Computed values

VN [P-6m2], dissolved Bi, rich limits set by the pure elements or spontaneous vacancies, ignoring other compounds
functional: RPBE on r²SCAN geometries
remark: the same calculation in r2SCAN missed its lab check; this route is in doubt
equilibrium activation energy of diffusion by V vacancies, from its most stable site (V-rich): 5.84 eV
equilibrium activation energy of diffusion by N vacancies, from its most stable site (V-rich): 5.91 eV
equilibrium activation energy of diffusion by V vacancies, from its most stable site (N-rich): 3.90 eV
equilibrium activation energy of diffusion by N vacancies, from its most stable site (N-rich): 11.75 eV